Simulation summary

* MoCs$_{2}$I$_{6}$ (Fm$\bar{3}$m): r2SCAN+U+rVV10 sizes of spin moments (with spin-orbit coupling, Mo) 2.50 μB
* PtCrRhO6 (P-31c): r2SCAN sizes of spin moments (with spin-orbit coupling, Cr) 1.87 μB, sizes of spin moments (with spin-orbit coupling, Rh) 0.36 μB, net spin moment (with spin-orbit coupling) 1.04 μB per formula unit
* CeYTh2Se4 (P2/m): r2SCAN+rVV10 sizes of spin moments (with spin-orbit coupling, Ce) 0.94 μB
* antiperovskite SnCo$_{3}$C (Pm$\bar{3}$m): r2SCAN sizes of spin moments (with spin-orbit coupling, Co) 0.97 μB, net spin moment (with spin-orbit coupling) 2.91 μB per formula unit
* PaCe$_{2}$Na$_{3}$S$_{6}$ (C2/m): r2SCAN sizes of spin moments (with spin-orbit coupling, Ce) 1.10 μB, sizes of spin moments (with spin-orbit coupling, Pa) 1.00 μB, net spin moment (with spin-orbit coupling) 3.86 μB per formula unit
* BiPd$_{5}$Cr (P4/mmm): r2SCAN sizes of spin moments (with spin-orbit coupling, Cr) 3.45 μB
* Ca2YWO6 (C2/m): r2SCAN+U sizes of spin moments (with spin-orbit coupling, W) 0.42 μB
* FeTa$_{4}$Ge (P4/mcc): r2SCAN sizes of spin moments (with spin-orbit coupling, Fe) 1.44 μB